Calculations on Sm$_4$Bi$_3$ [I-43d, no. 220] with r²SCAN yield a ΔH$_f$ of -1.0 eV/atom.

With r2SCAN+rVV10, we obtain for ordered Ba$_{0.5}$Ca$_{0.5}$I$_2$ [C2/m, no. 12] a ΔH$_f$ of -1.9 eV/atom.

Calculations on Cs$_2$AuP [Cmcm, no. 63] with r2SCAN+rVV10 yield a ΔH$_f$ of -0.6 eV/atom.

Calculations on HTeOF$_5$ [P2$_1$, no. 4] with r2SCAN+D4 yield a ΔH$_f$ of -1.9 eV/atom.

Calculations on KBF$_4$ (potassium tetrafluoroborate) [I-4, no. 82] with PBE yield a ΔH$_f$ of -3.0 eV/atom. When KBF4 (Pnma) is measured, the formation enthalpy is -1887 kJ/mol (single crystal, 298 K, reaction calorimetry).

With r²SCAN, we obtain for Na$_2$MnVBr$_6$ [R3, no. 146] a ΔH$_f$ of -1.4 eV/atom.

Calculations on NaV$_2$O$_4$ [P2/c, no. 13] with r2SCAN+rVV10 yield a ΔH$_f$ of -2.5 eV/atom.

With r²SCAN, we obtain for ZnMnSe$_2$ [R3m, no. 160] a ΔH$_f$ of -0.9 eV/atom.

Calculations on BaPd$_3$Ge$_2$ [P6/mmm, no. 191] with r²SCAN yield a ΔH$_f$ of -0.6 eV/atom.

With r2SCAN+rVV10, we obtain for ordered K$_{0.5}$Na$_{0.5}$AuO$_2$ [Amm2, no. 38] a ΔH$_f$ of -0.9 eV/atom.

Calculations on YScPd$_2$ [Fm-3m, no. 225] with r²SCAN yield a ΔH$_f$ of -0.9 eV/atom.

With r²SCAN, we obtain for BaNi2As4 [Immm] a ΔH$_f$ of -0.5 eV/atom.